DFT results

Calculations on Sr2Pd2Bi3 [C2/m, monoclinic] with r²SCAN+SOC yield a DOS near EF (about ±0.2 eV) of 0.488 states/eV per atom. Calculations on Ta substituting for Nb in ZrNbTe4 [P-3m1] (1 in 4) with rVV10 yield a DOS near EF (about ±0.4 eV) of 0.523 states/eV per atom. Calculations on Se substituting for I (site 2 of 3) in Ti2BrI5 [Amm2] (1 in 20) with r²SCAN+D3(BJ) (remark: doubtful: the cells may differ in a second way, such as a distortion that only some of them made, so their differences needn't come from the stated change) yield a net spin magnetisation per cell of 1 μ_B and a largest on-site spin moment of 0.614 μ_B. With TASK, we obtain for MgHgSn2P4 [I-4, tetragonal] a calculated largest energy gap near the Fermi level of 1.520 eV and a calculated HOMO-LUMO energy gap ΔEHL of 1.520 eV. With r2SCAN, we obtain for a (110)-oriented RhCo surface [I41/amd, tetragonal] (t_film = 7.7 Å) an average nearest-neighbor distance ⟨dNN⟩ of 2.486 angstrom, an extent of the slab's atomic coordinates along the surface normal of 6.208 angstrom and a smallest interatomic separation of 2.438 angstrom. Calculations on the neutral Te_Ti defect (7-fold site) in Ti2Te3 [R-3, rhombohedral] (Te-rich limit, 30-atom supercell) with HSE06 (remark: doubtful: it includes the strain energy of another functional's geometry) yield a formation energy of 2.10 eV. With SCAN+rVV10, we obtain for Mg5La2Y [C2/m] a DOS near EF (about ±0.4 eV) of 0.783 states/eV per atom. Calculations on the Zr_Sn defect in chalcopyrite ZnSnAs2 [I-42d, tetragonal] (1/8 substitution) with LDA yield a calculated HOMO-LUMO energy gap ΔEHL of 0.148 eV.